crystal	space group	case	method	remark	result	experimental value
hexagonal La2O2S	P-3m1	at 6 gigapascals	DFT (PBEsol)	-	a-axis lattice constant 3.959 Å; unit-cell parameter c 6.746 Å; ρ 6.199 g/cm^3; ⟨dNN⟩ 2.486 Å; distance from lanthanum to the closest atom in its first coordination shell 2.370 Å; d_max from La to its first coordination shell 2.382 Å	La2O2S (P-3m1) at ambient pressure: density 5730 kg/m³, or 5.73 g/cm³; La2O2S (hexagonal, P-3m1) at ambient pressure: a = 4.051, c = 6.943 Å
GaAl2P2As	P3m1	+1% biaxial strain in the (0001) plane	DFT (PBEsol)	-	hole effective mass (harmonic mean over directions) 0.258 m_0; energy relative to the unstrained structure 2.229 meV per atom; mean in-plane stress σ∥ (positive = tensile) 1.728 GPa	-
Nb4Fe4Sb3As	P-43m	-	DFT (PBEsol)	doubtful	static k value 42.7	-
HfTaNbC3	I4mm	-	DFT (PBEsol)	-	mean atomic volume 11.3 Å³/atom	-